Computed values

orthorhombic Cr-Fe-Ir compound Cr$_{2}$FeIr (space group Immm) by DFT (r2SCAN) → average QTAIM charge of Cr 0.65 e, average QTAIM charge of Fe 0.21 e, average QTAIM charge of Ir -1.50 e
orthorhombic La$_{3}$Pd$_{3}$Ge (lanthanum palladium germanide) (space group Imm2) by DFT (r2SCAN) (remark: metallic, and in good metals electrons carry most of the heat) → electron thermal conductivity k$_{e}$ at 300 K (WF law) 10 W/mK, bulk/shear modulus ratio 4.01, longitudinal wave velocity 3.53 km s⁻¹, transverse acoustic velocity 1.53 km s⁻¹, average sound velocity 1.73 km s⁻¹, θ$_{D}$ 176 K, amorphous limit of the lattice thermal conductivity 0.43 W/mK
Sc12Cu6Sn (space group Im-3) by DFT (r2SCAN) → volume 20.2 Å³ per atom
Ca6Ag2Sn7 (space group C2/m) by DFT (r2SCAN) → Fermi-level DOS projected onto Ca 3d orbitals (per eV per Ca atom) 0.20, Fermi-level DOS projected onto Ag 4d orbitals (per eV per Ag atom) 0.058, Fermi-level DOS projected onto Sn 5s orbitals (per eV per Sn atom) 0.032, Fermi-level DOS projected onto Sn 5p orbitals (per eV per Sn atom) 0.32
monoclinic Na$_{2}$SrUBr$_{8}$ (sodium strontium uranium bromide) (space group P2/m) by r²SCAN+U → 300 K effective density of valence-band states N$_{V}$ 2.1e+20 per cm³, energy separation to the next valence band of the same spin 0.00 eV, energy distance to the opposite-spin VBM 0.06 eV
rhombohedral K$_{3}$Ru$_{2}$O$_{6}$ (potassium ruthenium oxide) (space group R3) by DFT (r2SCAN) → average QTAIM charge of K 0.86 e, average QTAIM charge of Ru 1.83 e, average QTAIM charge of O -1.04 e
orthorhombic BeP$_{2}$O$_{6}$ (space group C222$_{1}$) by DFT (r2SCAN) → effective hole mass along the crystallographic c axis 3.7 m₀, m$_{h}$* along a 3.8 m₀, hole mass along the b-axis 4.4 m₀
hexagonal Zr-Ir-Pt-Al compound Zr$_{3}$Ir$_{2}$PtAl$_{3}$ (space group P$\bar{6}$2m) by DFT (r2SCAN) → Fermi-level DOS projected onto Zr 4d orbitals (per eV per Zr atom) 0.49, Fermi-level DOS projected onto Ir 5d orbitals (per eV per Ir atom) 0.37, Fermi-level DOS projected onto Pt 5d orbitals (per eV per Pt atom) 0.14, Fermi-level DOS projected onto Al 3p orbitals (per eV per Al atom) 0.31